{"formula": "In1 La2 Rh2", "sg": "P4/mbm", "case": "(1 0 0) slab, d_slab = 7.6 Å", "xc": "r2SCAN+SOC", "density of states within about 0.2 eV of the Fermi level [states/eV per atom]": 0.436}
{"formula": "As3 Ge1 Pd4 Sr2", "sg": "P-4m2", "xc": "r2SCAN+SOC", "density of states within about 0.4 eV of the Fermi level [states/eV per atom]": 0.492}